Relaxed structures from a DFT study of interstitial O near the interface of SiO2 on GaN(1-100)

They can include metastable forms and reference structures, such as a clean host or a free molecule. Learned potentials proposed many of the starting structures, and made any amorphous part.

A periodic cell (Ga160H8N160O141Si70, charge -1, net moment 1 μB), relaxed in HSE06:
539
Lattice="12.7344 10.3688 0 -12.7344 10.3688 0 -0.7418 0.9081 25.2844" pbc="T T T"
N -1.861 4.687 0.433
N -1.848 15.06 0.424
Ga -1.833 2.712 0.599
N 4.556 4.85 0.587
Ga -1.813 7.922 0.65
Ga 1.384 8.036 0.64
N 10.854 9.873 0.646
N -11.272 10.031 0.609
N 1.467 10.025 0.613
Ga -1.831 13.089 0.6
N 4.56 15.203 0.63
Ga 1.39 18.409 0.62
Ga 1.397 2.791 0.689
N -5.044 4.609 0.71
N 1.382 4.744 0.674
Ga -5.004 8.02 0.691
Ga 7.742 8.014 0.695
N -1.889 9.881 0.655
Ga 1.403 13.153 0.684
N -5.034 14.977 0.683
N 1.39 15.108 0.672
Ga -1.803 18.289 0.655
Ga -8.194 8.055 0.8
Ga 4.551 8.068 0.823
N -8.12 10.012 0.819
N 4.622 10.02 0.838
Ga 4.591 13.248 0.811
Ga -8.15 13.258 0.788
N -5.044 9.995 0.893
N 7.701 9.983 0.909
Ga -5.008 13.066 0.932
Ga 7.732 13.064 0.953
Ga -0.216 0.232 1.502
Ga -0.264 5.416 1.48
Ga -0.217 10.601 1.501
Ga -3.407 15.725 1.54
Ga -0.255 15.785 1.475
N -0.226 2.182 1.579
Ga -3.413 5.359 1.554
Ga 6.157 5.427 1.63
Ga 2.961 5.477 1.587
N -3.405 7.309 1.624
N -0.203 7.368 1.596
N -0.223 12.551 1.574
Ga 2.96 15.845 1.6
N -3.393 17.673 1.628
N -0.188 17.738 1.593
Ga -6.58 5.429 1.656
N -6.585 7.372 1.678
N 2.921 7.418 1.68
N 6.163 7.37 1.681
Ga -3.394 10.578 1.722
Ga 9.352 10.574 1.724
Ga -9.749 10.653 1.693
Ga 2.987 10.652 1.701
N -3.338 12.523 1.719
N 9.404 12.519 1.732
N -9.754 12.605 1.68
N 2.979 12.601 1.686
N 2.917 17.787 1.68
Ga -6.596 10.639 1.827
Ga 6.152 10.638 1.841
N -6.63 12.58 1.819
N 6.112 12.575 1.837
Ga -0.222 2.82 3.422
N -3.388 4.773 3.423
N -0.231 4.782 3.355
N 2.973 4.81 3.427
Ga -0.209 8.003 3.429
N -0.204 9.969 3.374
Ga -0.22 13.189 3.415
N -3.385 15.141 3.411
N -0.227 15.152 3.35
N 2.973 15.179 3.438
Ga -0.201 18.373 3.429
N -0.203 20.338 3.377
Ga -3.357 2.82 3.528
Ga 2.967 2.855 3.503
Ga -9.792 8.026 3.507
Ga -6.581 8.001 3.517
Ga -3.388 7.968 3.463
Ga 2.946 8.022 3.507
Ga 6.17 7.998 3.518
Ga 9.357 7.968 3.466
N -3.385 9.928 3.52
N 9.36 9.926 3.525
N -9.767 9.984 3.498
N 2.973 9.982 3.502
Ga -3.363 13.189 3.516
Ga 2.97 13.224 3.507
N -6.583 15.172 3.474
N 6.151 15.173 3.495
N 6.159 9.949 3.609
N -6.589 9.952 3.598
Ga -6.587 13.223 3.596
Ga 6.155 13.223 3.611
Ga 1.353 5.427 4.343
Ga -1.787 15.786 4.344
Ga 1.354 15.797 4.344
N -1.768 2.179 4.417
N 1.36 2.206 4.381
Ga -4.965 5.422 4.396
Ga -1.788 5.417 4.355
Ga 4.55 5.442 4.394
N -8.194 7.39 4.425
N -4.98 7.366 4.407
N -1.783 7.367 4.381
N 1.357 7.379 4.402
N 4.553 7.387 4.407
N 7.771 7.365 4.415
Ga -11.378 10.619 4.375
Ga -4.968 10.598 4.444
Ga -1.771 10.59 4.376
Ga 1.357 10.617 4.371
Ga 10.969 10.591 4.386
N -1.772 12.549 4.402
N -4.962 12.558 4.435
N 1.36 12.574 4.377
N 7.78 12.557 4.45
Ga -4.966 15.79 4.38
Ga 4.549 15.813 4.407
N -1.773 17.736 4.389
N 1.358 17.749 4.415
Ga -8.193 10.618 4.457
Ga 4.55 10.619 4.455
Ga 7.78 10.597 4.455
N -8.195 12.572 4.451
N 4.542 12.574 4.456
Ga -1.782 2.832 6.247
Ga 1.369 2.838 6.225
N -4.962 4.787 6.234
N -1.787 4.787 6.205
N 1.37 4.792 6.192
N 4.567 4.795 6.228
Ga -4.98 8.011 6.243
Ga -1.777 8.006 6.227
Ga 1.379 8.015 6.241
Ga 4.569 8.02 6.245
N -11.36 9.975 6.213
N -1.778 9.964 6.213
N 1.38 9.975 6.205
N 10.963 9.963 6.225
Ga -1.785 13.198 6.231
Ga 1.372 13.206 6.218
N -4.965 15.156 6.22
N -1.787 15.155 6.194
N 1.373 15.162 6.193
N 4.569 15.168 6.241
Ga -1.768 18.378 6.235
Ga -8.183 8.019 6.27
Ga 7.773 8.011 6.254
N -8.183 9.97 6.27
N -4.976 9.964 6.261
N 4.565 9.972 6.264
N 7.776 9.964 6.273
Ga -8.177 13.212 6.271
Ga -4.964 13.202 6.262
Ga 4.566 13.215 6.274
Ga 7.781 13.203 6.277
Ga 1.377 18.388 6.254
Ga 2.959 5.432 7.139
N -3.38 7.373 7.122
Ga -3.369 10.609 7.139
Ga -0.197 10.602 7.149
Ga 2.964 10.615 7.147
N -9.776 12.565 7.146
N -0.206 12.562 7.147
N 2.962 12.571 7.139
Ga -6.563 15.798 7.142
Ga -3.369 15.79 7.146
Ga -0.208 15.796 7.148
Ga 2.96 15.803 7.142
N -0.205 2.195 7.166
Ga -6.557 5.43 7.156
Ga -3.365 5.422 7.167
Ga -0.208 5.429 7.165
N -6.581 7.381 7.167
N -0.193 7.381 7.177
N 2.98 7.384 7.152
N 6.165 7.38 7.154
Ga -9.779 10.611 7.164
Ga -6.577 10.608 7.159
Ga 6.167 10.611 7.159
Ga 9.377 10.608 7.162
N -6.565 12.566 7.155
N -3.371 12.566 7.168
N 6.175 12.569 7.163
N 9.369 12.564 7.19
N -3.357 17.742 7.152
N -0.191 17.747 7.203
N 2.959 17.755 7.202
Ga -0.196 20.977 7.166
Ga -3.374 8.022 8.946
Ga -0.209 2.847 9.001
N -3.355 4.789 9.008
N -0.206 4.802 9.008
N 2.966 4.794 8.967
Ga -6.579 8.017 9.011
Ga -0.167 8.009 9.041
Ga 3.001 8.03 8.998
Ga 6.166 8.019 8.995
N -9.767 9.967 8.988
N -6.578 9.967 8.977
N -3.38 9.982 8.961
N -0.189 9.97 8.975
N 2.987 9.981 8.965
N 6.17 9.97 8.976
N 9.374 9.972 8.99
Ga -9.765 13.21 8.973
Ga -6.558 13.21 8.986
Ga -3.379 13.206 9.011
Ga -0.207 13.206 8.976
Ga 2.981 13.208 8.966
Ga 6.189 13.214 8.995
Ga 9.371 13.212 9.036
N -6.553 15.163 8.976
N -3.368 15.155 8.985
N -0.206 15.162 8.989
N 2.971 15.166 8.973
N 6.191 15.167 8.993
Ga -3.345 18.385 8.986
N -0.191 20.33 8.992
Ga -0.167 18.381 9.062
Ga 2.967 18.392 9.063
N 1.386 2.175 9.87
Ga -4.938 5.411 9.944
Ga 4.567 5.441 9.868
Ga 1.383 5.465 9.944
N -4.959 7.367 9.865
N -1.815 7.383 9.862
N 7.783 7.362 9.851
Ga -11.342 10.582 9.939
Ga -8.171 10.594 9.902
Ga -4.982 10.623 9.867
Ga -1.782 10.623 9.874
Ga 1.405 10.587 9.908
Ga 4.572 10.598 9.897
Ga 7.759 10.629 9.875
Ga 10.964 10.615 9.917
N -8.153 12.553 9.859
N -4.979 12.581 9.937
N -1.786 12.583 9.927
N 1.389 12.556 9.85
N 4.587 12.561 9.864
Ga -4.958 15.777 9.918
Ga 1.384 15.814 9.914
Ga 4.578 15.81 9.877
N -1.768 17.726 9.948
N -1.78 2.203 9.96
Ga -1.778 5.433 10.006
N -8.172 7.39 9.979
N 1.469 7.409 9.958
N 4.579 7.394 9.955
N 7.762 12.584 9.953
Ga -1.793 15.772 9.951
N 1.413 17.757 10.079
Ga 7.787 8.037 11.638
Ga 1.401 13.22 11.64
Ga 1.395 2.876 11.656
N 1.392 4.815 11.747
N 4.582 4.801 11.667
Ga -4.923 8.036 11.661
Ga -1.808 8.061 11.689
N 10.963 9.931 11.72
N -8.181 9.955 11.716
N -4.992 9.983 11.667
N -1.8 10 11.677
N 1.44 9.966 11.724
N 4.562 9.964 11.711
N 7.743 9.98 11.67
Ga -8.163 13.216 11.66
Ga 4.586 13.22 11.665
N 1.38 15.19 11.726
N 4.589 15.178 11.68
Ga -1.752 2.873 11.814
N -4.917 4.786 11.803
Ga -8.132 8.024 11.845
Ga 4.598 8.024 11.828
N -11.327 9.907 11.751
Ga -5 13.205 11.797
Ga -1.766 13.198 11.782
Ga 7.752 13.212 11.818
N -4.939 15.145 11.768
N -1.818 15.153 11.807
Ga -1.765 18.358 11.773
N -1.792 4.801 11.856
Ga 1.489 8.041 11.902
Ga 1.428 18.364 12.018
N -0.187 7.272 12.178
N -9.753 12.576 12.515
N 2.986 12.606 12.524
N -0.133 2.088 12.611
N -6.457 7.342 12.613
N 6.27 7.331 12.595
Ga -6.58 10.548 12.649
Ga -3.392 10.594 12.591
Ga 9.349 10.577 12.592
N -3.382 12.529 12.642
N -0.131 12.484 12.613
N 9.366 12.507 12.648
Ga -6.575 15.745 12.636
N -3.406 17.786 12.64
Ga 2.997 5.405 12.659
N -3.368 7.441 12.674
Ga -0.188 10.485 12.652
Ga 6.155 10.546 12.661
Ga -9.754 10.604 12.706
Ga 2.993 10.62 12.709
N -6.613 12.508 12.708
N 6.124 12.514 12.723
Ga 3.01 15.781 12.653
Ga 6.182 15.754 12.653
Ga -0.183 20.88 12.68
Ga -3.343 5.453 12.833
Ga -0.201 15.707 12.759
Ga -3.4 15.809 12.786
Ga -0.137 5.482 12.916
N -0.23 17.663 12.909
N 3.133 7.376 13.061
N 3.128 17.739 13.106
H -3.369 12.803 13.624
H 9.38 12.774 13.632
O -0.256 9.486 14.145
Si 0.074 2.677 14.246
O -0.225 4.22 14.249
O 2.952 4.418 14.154
Si 6.359 7.954 14.245
O 6.081 9.524 14.173
O -6.62 9.553 14.177
O -3.511 9.789 14.188
O 9.176 9.76 14.182
H -9.83 10.249 14.183
H 2.937 10.266 14.191
Si 0.085 13.083 14.247
Si -9.794 13.204 14.16
Si 2.94 13.244 14.162
O -6.712 14.77 14.162
O 2.916 14.828 14.159
O 6.018 14.786 14.181
Si -3.518 18.535 14.249
O 0.22 6.831 14.334
Si -6.324 7.987 14.254
Si -3.45 8.195 14.293
Si -6.933 13.201 14.314
Si 5.796 13.217 14.325
O -0.216 14.654 14.252
O -0.208 19.948 14.256
Si -0.581 18.419 14.51
O -3.354 5.081 14.628
O -3.453 15.501 14.582
O 1.562 2.257 14.779
O -8.407 12.692 14.809
O 1.566 12.687 14.801
O 4.315 12.736 14.821
O 5.191 7.045 14.905
O -7.491 7.107 14.949
Si 3.613 7.47 14.862
O -4.874 7.643 14.893
O 7.818 7.617 14.89
Si -0.53 8.12 14.939
Si 3.668 17.87 14.884
O -2.128 18.106 14.933
O -1.016 1.842 15.099
O -2.133 7.758 15.081
O -0.93 12.166 15.089
O 6.714 12.542 15.435
O -5.984 12.561 15.425
O -9.027 8.933 15.692
O 3.735 8.86 15.729
O 2.75 6.456 15.773
O 2.888 16.836 15.844
O 0.162 17.729 15.76
Si -3.488 15.03 16.111
Si -3.386 4.735 16.191
O -2.665 13.648 16.19
O -2.338 3.56 16.541
O -0.041 8.371 16.458
Si -1.512 12.609 16.515
Si -1.339 2.33 16.597
O -4.818 4.123 16.613
O -4.947 14.59 16.643
Si -5.556 13.122 16.877
Si 7.274 13.053 16.855
O 8.226 11.804 17.164
O 0.038 2.781 17.302
O -3.122 5.881 17.308
Si 3.707 9.068 17.349
Si -8.844 9.191 17.296
O -2.094 11.314 17.275
O -2.944 16.021 17.266
Si 2.555 6.33 17.383
O 10.792 11.464 17.439
O -4.662 11.891 17.367
O -0.368 13.344 17.377
Si 0.113 17.931 17.377
O 2.51 10.15 17.498
Si 2.823 16.802 17.472
O 0.383 19.511 17.589
O -9.972 10.298 17.653
O 0.998 6.396 17.821
Si 0.021 7.696 17.903
O 1.281 16.954 17.927
O 3.214 4.998 18.024
O 3.31 7.632 17.983
O -9.09 7.734 17.974
O -7.475 9.683 18.032
O -6.665 13.365 18.01
O 6.265 13.275 18.082
Si -3.405 11.432 18.214
Si 9.368 11.408 18.19
O 3.468 15.493 18.158
O -1.217 17.595 18.207
O 4.994 9.503 18.264
O -1.396 7.332 18.53
Si -11.326 9.993 18.486
Si -2.561 16.806 18.616
Si -2.75 6.511 18.74
O 9.154 9.931 18.718
Si 1.532 10.126 18.782
O 0.615 11.419 18.831
Si 0.32 12.99 18.79
Si 0.362 2.512 18.857
O 0.629 8.81 18.888
O -3.694 10.015 18.861
O 1.644 13.843 18.917
O -11.967 11.338 19.057
O -3.764 17.791 19.051
O -3.955 7.473 19.233
O 1.518 3.478 19.324
Si 2.986 4.061 19.332
O -3.146 12.622 19.28
Si 3.072 14.408 19.302
O 9.32 12.507 19.379
O -8.72 13.201 19.434
O 4.119 13.195 19.408
Si 5.696 12.891 19.533
Si -7.128 12.995 19.502
Si -7.146 9.921 19.628
O 1.815 19.395 19.691
O -0.903 2.907 19.754
Si 8.634 8.828 19.755
Si 5.648 9.78 19.754
O 5.995 11.35 19.839
Si -4.228 8.912 19.894
O 7.035 8.961 19.949
O -6.774 11.473 19.864
O -2.451 5.502 19.988
O 2.53 10.059 20.029
O -0.673 13.353 19.998
O -2.288 15.922 19.968
O -5.833 9.083 20.103
Si -2.22 2.331 20.454
O -8.456 9.598 20.543
Si -2.084 12.76 20.491
O 3.124 4.859 20.713
O -6.445 13.91 20.66
O 3.255 7.403 20.764
Si -9.838 8.791 20.844
O 6.34 13.724 20.774
O 2.995 15.068 20.773
O 3.302 17.618 20.914
O 4.697 9.436 21.04
O 10.884 11.23 20.969
O -1.84 11.261 21.004
Si 3.124 8.985 21.062
O 9.471 9.012 21.149
O 5.474 5.979 21.173
O -4.589 15.716 21.16
O 5.392 16.112 21.207
O -4.655 5.263 21.253
O -3.332 9.088 21.251
Si -2.998 15.422 21.343
Si -3.061 4.99 21.393
Si 3.862 6.076 21.42
O -2.737 3.407 21.535
O -2.717 13.833 21.514
Si -6.103 15.248 21.496
Si 3.801 16.239 21.513
Si 6.598 15.094 21.582
O -0.694 8.951 21.819
Si -2.032 9.885 21.823
O -0.668 19.322 21.795
Si -2.024 20.224 21.788
O 2.038 9.018 22.247
O -10.682 9.149 22.162
O -2.429 5.683 22.749
O -2.398 16.1 22.723
Si 0.555 9.232 22.845
Si 0.577 19.645 22.811
O 3.475 5.961 23.005
O 0.323 10.828 23.144
O -12.439 10.859 23.14
O -6.122 15.089 23.119
O 3.439 16.161 23.103
O 6.569 15.023 23.207
O -2.211 10.399 23.34
O 10.493 10.372 23.3
O 8.21 11.038 23.829
O -4.524 11.052 23.828
O -10.115 11.264 23.845
O 2.638 11.254 23.848
O -4.499 6.548 23.94
O -7.311 11.086 23.886
O 5.432 11.084 23.905
O -4.472 16.941 23.937
Si -2.895 6.426 24.121
O -7.134 6.828 24.138
O 5.628 6.853 24.146
Si -2.868 16.809 24.11
O 0.49 8.384 24.21
Si -5.861 16.224 24.236
O 0.546 18.787 24.173
Si -5.884 5.837 24.264
Si 4.03 6.672 24.334
Si -2.992 11.395 24.299
Si 9.747 11.378 24.284
Si 1.102 11.635 24.273
Si -11.647 11.652 24.27
O -2.628 2.568 24.375
O 0.779 2.844 24.373
O -2.347 7.892 24.373
O -2.635 12.954 24.376
O 0.787 13.196 24.371
Si 4.01 16.986 24.363
O -2.307 18.267 24.379
O -9.286 8.093 24.525
O 3.484 8.149 24.529
H -5.69 8.725 24.461
H 7.071 8.733 24.465
Si -5.877 11.554 24.538
Si -8.713 11.675 24.497
Si 4.033 11.674 24.515
O -8.672 13.267 24.537
Si 6.867 11.539 24.555
O -5.781 13.128 24.642
O 4.072 13.266 24.553
O 6.982 13.108 24.676
H 0.664 5.995 24.996
H 0.681 16.359 24.994
